PtNiGeSi(0 1 0) slab [P2$_{1}$/m, no. 11], 7.2 Å thick film by PBEsol => density of states N(E) averaged over approximately E$_{F}$ ± 0.2 eV 0.554 states/eV per atom
intermetallic MgAg$_{3}$ [I4/mmm, no. 139] by PBE => density of states N(E) averaged over approximately E$_{F}$ ± 0.2 eV 0.276 states/eV per atom, ⟨v$_{F}$⟩ 13.42 10⁵ m/s
silver copper iodide AgCu$_{5}$I$_{6}$ [Pm, no. 6] by GFN1-xTB (tight binding) => Voigt–Reuss–Hill shear modulus 15.38 GPa, VRH-averaged elastic modulus E 41.96 GPa
3R-WS2 [R3m], sheet, 3 layers by rev-vdW-DF2 (remark: doubtful) => EA 4.12 eV
RhCoAl2 [P4/mmm], (110) surface, 8.3 Å film by WC (remark: doubtful: it includes the strain energy of another functional's geometry) => surface energy γ 2.22 J/m²
BaPbTiSnO$_{6}$ [Pm, no. 6] by LAK => m$_{h}$* (harmonic average over directions) 1.488 mₑ, excess enthalpy over a mechanical mixture of Pmm2 BaPbTi$_{2}$O$_{6}$ and Pmm2 BaPbSn$_{2}$O$_{6}$ 2.099 meV/atom
PZT 50/50 [P4mm, no. 99], P substituting for O (PO) (next to 1 Zr), dopant: P, 16.7% by r2SCAN (remark: doubtful: the moment doesn't fit the electron count, so bands are partly filled on this k-mesh) => M$_{tot}$ per cell 0.599 μB, largest on-site spin moment 0.158 μB
magnesium cadmium selenide MgCdSe$_{2}$ [P3m1, no. 156], (11$\bar{2}$0) facet, 4.3 Å thick film by PBE => EA 3.60 eV
WMoS$_{3}$Se [P3m1, no. 156], neutral antisite S on the Mo sublattice (SMo) (next to 6 S), 36-atom host supercell by GFN1-xTB (tight binding) => calculated energy gap between occupied and unoccupied states 0.000 eV
intermetallic Ca$_{2}$MgPdZn(1 0 0) slab [Imm2, no. 44], 8.7 Å thick film by PBEsol => surface energy γ 0.86 J/m²
Sn$_{4}$Se$_{7}$S [R3m, no. 160] by PET-OMat-S (machine-learned potential) => Voigt–Reuss–Hill shear modulus 21.96 GPa, VRH-averaged elastic modulus E 53.71 GPa, highest Gamma-point phonon wavenumber of the calculated cell 265.8 cm^-1, excess enthalpy over a mechanical mixture of Fd$\bar{3}$m SnS$_{2}$ and Fd$\bar{3}$m SnSe$_{2}$ 3.057 meV/atom
Al$_{2}$CS [R3m, no. 160], N substituting for C (NC), -2% biaxial strain in the (0001) plane (indexed on the ordered cell), 1 in 7 by r2SCAN (remark: doubtful) => M$_{tot}$ per cell 0.002 μB, largest on-site spin moment 0.000 μB